DFT results

Calculations on SiCl* + H* → HCl* + Si* on Co(0001) with rev-vdW-DF2 (remark: this method missed its lab check; the path's real top is probably higher; only an estimate, as no saddle converged) yield an activation barrier from the separately adsorbed reactants of 1.89 eV.
With rev-vdW-DF2//r²SCAN+rVV10, we obtain for NH2 on freestanding 1L-MoSe2 (not dissociated, surface concentration 0.66E14 cm-2) (remark: not checked against measurements) an adsorption energy (negative if bound) of -0.28 eV.
With rev-vdW-DF2 on r²SCAN+rVV10 geometries, we obtain for the reaction Si-Si + H2S → Si-SH + H-Si of one molecule with one Si-Si bond in hydrogenated amorphous silicon (a-Si:H) containing 10% hydrogen (H12Si108 supercell) (at a 2.36 Å bond chosen as representative, where the Si under attack is bound to 4 Si and the departing Si to 4 Si, the latter's back bonds at 88°, 102° and 111° to the bond) (remark: barely checked against measurements; a learned potential made the glass; other bonds change too; probably about 0.2 eV too low, to judge by coupled cluster on molecules; includes the molecule's move from another atom, where it may react more easily) an activation barrier (from the molecule's lowest state beside the bond) of 0.37 eV.
With r2SCAN meta-GGA, we obtain for tantalum on the aluminum site in Ni2Al3 intermetallic (space group No. 164) (energetically preferred site among the inequivalent ones) (remark: not checked against measurements) a solution energy (against bulk Ta and bulk Al) of 1.58 eV.
Calculations on an antiparallel bilayer of CdI2-type ZnCl2 on GaS in AbbA CbA stacking (stacking notation starts at the bottom, capitals mark anions, common in-plane lattice imposed on the layers) with rev-vdW-DF2 (remark: not checked against measurements) yield an energy relative to AbbA BaC stacking of -0.67 meV per unit cell, an interlayer spacing between the facing atomic planes of 3.109 Å, an electrostatic potential step (vacuum above minus below) of 83.1 mV, an interlayer shear mode of rigid layers of 16.6 cm-1 and an interlayer breathing mode of rigid layers of 32.4 cm-1.
Calculations on magnesium on the aluminum site next to hydrogen at an interstitial site in alpha-aluminum oxide (space group No. 167) (spin magnetic moments of 2 and 1 μB in charge states +2 and +1, respectively) with HISS (remark: it has rearranged away from the named sites; one charge is never the lowest (negative U); such values missed their lab check) yield an emission width at 0 K (electron capture at charge +2) of 0.80 eV.
Calculations on vacancy-compensated La-doped Pca2₁ HfO2, La on 12.5% of cation sites and vacancies on 3.12% of O sites (0% biaxially strained (001) film, disorder represented by a single Hf28La4O62 SQS, concerted polarization flip via Pbcm as the oxygens pass between cations from one side of their plane to the other) with r2SCAN meta-GGA (remark: not checked against measurements; includes an atom's hop to another site) yield a switching barrier of 189.6 meV per formula unit, an energy of the reversed state relative to the start, with the dopants left in place of 53.9 meV per formula unit and a spontaneous polarization (half the charge switched along c) of 74.5 μC/cm².
Calculations on interstitial boron (B_i) diffusion in Ta (tantalum) (space group No. 136) (slowest axis ∥ [001]) with r²SCAN + harmonic transition-state theory (remark: this method missed its lab check on diffusivities) yield a log10 of the diffusivity in m²/s (100 °C) of -20.9, a log10 of the diffusivity in m²/s (400 °C) of -14.3, a log10 of the diffusivity in m²/s (800 °C) of -11.3, an activation energy of diffusion (Arrhenius slope at 400 °C) of 1.09 eV and a log10 of the diffusion prefactor D0 in m²/s (400 °C) of -6.1.
With transition-state theory on HSE06//r²SCAN+rVV10, we obtain for a lone gallium adatom on otherwise adsorbate-free β-Si3N4(0001) (remark: the same calculation in r2SCAN+rVV10 missed its lab check on barriers; the adatom is metastable, as it's lower once it enters or rearranges the surface; the surface is metastable, as it has a lower form; the prefactor is assumed, and may be tenfold off) a rate per path of hopping in the easiest direction (25 °C) of 0.11 s⁻¹, a rate per path of hopping in the easiest direction (100 °C) of 79 s⁻¹, a rate per path of hopping in the easiest direction (250 °C) of 160000 s⁻¹ and a rate per path of hopping in the easiest direction (400 °C) of 1.1e+07 s⁻¹.
With PBEsol on r²SCAN geometries, we obtain for Na migration by the vacancy mechanism in Ti (space group P63/mmc) (on Ti's site, paired with a vacancy of Ti) (remark: the same calculation in r2SCAN missed its lab check on differences between solutes; a structure wasn't relaxed in its final electronic state) an activation energy of diffusion with equilibrium vacancies of 2.53 eV and an activation energy of diffusion at a fixed vacancy concentration of 0.32 eV.
With rev-vdW-DF2, we obtain for O3 adsorbed on Ru(10-15) precovered with 8.9 O per nm² (1.35 nm² cell) (remark: an adsorbed state may be short-lived; it may split as it lands; the search may have missed a lower arrangement of the layer) a shortest bond from adsorbate O to surface Ru of 1.97 Å and a O-O bond length within the adsorbate of 1.40 Å.
Calculations on an O atom (neighbours In at 2.06 Å (which has 5 O), In at 2.15 Å (6 O), In at 2.25 Å (5 O)) in amorphous In-Ga-Zn oxide (In:Ga:Zn = 4:2:3) (defect-free, quenched sample 6, 1 eV broadening, energy scale calibrated to ZnO's measured peak) with LAK with a full core hole on r²SCAN geometries (remark: such values missed their lab check; a learned potential made the glass) yield an onset of the O K-edge absorption (where the cross-section reaches 0.25 Mb) of 530.92 eV, a centroid of the O K-edge absorption (over 528 to 548 eV) of 538.21 eV, a peak energy of the O K-edge absorption (1st of 5 peaks) of 532.9 eV, a peak energy of the O K-edge absorption (2nd of 5 peaks) of 536.3 eV, a peak energy of the O K-edge absorption (3rd of 5 peaks) of 541.9 eV and a peak energy of the O K-edge absorption (4th of 5 peaks) of 544.5 eV.